Lu2O2S (P-3m1, trigonal); r2SCAN+D4; heat of formation -3.51 eV/atom